| crystal | system | theory | remark | O 1s BE (vs. E$_{vac}$ of the adsorbate-free surface, one-point calibration to experiment) [eV] | ΔE$_{B}$(O 1s) relative to the substrate line [eV] | O 1s BE shift from the substrate line (initial-state part only) [eV] | screening component of the substrate-referenced oxygen 1s binding-energy shift [eV] |
|---|---|---|---|---|---|---|---|
| α-cristobalite SiO$_{2}$(101) surface with 4.9 single silanol groups per nm² | surface O atom (bonded to Si, and to Sn of the adsorbate; 0.4 Å below the adsorbate-free surface's top heavy atom) beside the adsorbed product of the step O-Sn(NMe2)3* + O3 → O-Sn(NMe2)2(NMeCH2-OOOH)* (earlier: Sn(NMe2)4 binds at O-H and loses NMe2 as HNMe2), surface concentration Γ = 0.61 nm⁻² | r2SCAN ΔSCF on r2SCAN+rVV10 geometries | its lab check passed, but had no case like this; the product may have lower forms | 536.97 | -1.01 | -0.33 | -0.68 |